r2SCAN+rVV10 with HSE06 band edges run on ZnGeP2(110) grown on CeO2(110) finished: valence band offset (ZnGeP2 relative to CeO2) = 2.60 eV, conduction band offset (ZnGeP2 relative to CeO2) = 0.988 eV